DFT results

crystal, space group, functional, result
CrFe, #129, r2SCAN, spectral reflectance R(λ) at 450 nm 57 %; spectral reflectance R(λ) at 550 nm 56 %; spectral reflectance R(λ) at 633 nm 58 %; spectral reflectance R(λ) at 650 nm 57 %
Y3MgC3, #51, r2SCAN+rVV10, real part of the dielectric function at 633 nm 0.96; Im(ε) at 633 nm 7.5
La2Co4GaAl, P-3m1, r2SCAN, site-resolved magnetic moment (La) -0.05 μ_B; site-resolved magnetic moment (Al) -0.04 μ_B
Tl2NiPdCl6, #225, HSE06, theoretical lowest direct bandgap 1.95 eV